First-principles data

Rb2SnHg2Te4 (C2/m); PET-OMAD-S (machine-learned potential); bulk modulus: 19 GPa
trigonal SrPbSO6 (P312); DFT-PBEsol; bulk modulus: 98 GPa
Mg6Se5O (P31m); PET-OMAD-S+D3(BJ) (machine-learned potential); bulk modulus: 58 GPa
hexagonal La2GaSi2Ge (P-6m2); PET-OMat-S (machine-learned potential); bulk modulus: 64 GPa